First-principles data

## BaBrSb [Pnma]
HSE06 hybrid DFT results
computed direct band gap: 1.21 eV

## BiSm [Fm-3m]
r2SCAN meta-GGA results
crystallographic density Dx: 8.99 g/cm³
E_compound − E_competing phases: -263 meV per atom
electronic density of states at the Fermi level N(EF): 0.12 per eV per atom

## CoScF6 [R-3]
PBE0 results
average volume per atom: 15 Å3/atom

## F6K2MnPd [P4/mmm]
r2SCAN+U results
site magnetic moment (max.): 4.14 μ_B
magnetisation μ0M: 0.00 T
energy of the lowest non-ferromagnetic order relative to the ferromagnetic state: -147 meV per magnetic atom

## C2ReU [Pnma]
r2SCAN meta-GGA results
average volume per atom: 12 Å3/atom

## LaNO2Ti [Ima2]
HSE06 hybrid DFT results
E_f: -2.8 eV/atom

## Eu2SiN3H [Immm]
HSE06 hybrid DFT results
computed direct band gap: 1.50 eV
crystallographic density Dx: 7.97 g/cm³

## Ir2K2O9Sr2 [P321]
r2SCAN meta-GGA results
E_f: -1.7 eV/atom

## P3Tc [P21/m]
HSE06 hybrid DFT results
computed band gap Eg: 0.0 eV

## AuLaSn [P63mc]
r2SCAN meta-GGA results
crystallographic density Dx: 9.54 g/cm³
energy of cohesion: 4.49 eV/atom
electronic density of states at the Fermi level N(EF): 0.11 per eV per atom

## BF5Mn [Cmc21]
r2SCAN+U results
crystallographic density Dx: 2.56 g/cm³

## NaAg4F5 [R-3m]
r2SCAN meta-GGA results
crystallographic density Dx: 6.60 g/cm³
E_compound − E_competing phases: 1 meV per atom
energy of cohesion: 3.21 eV/atom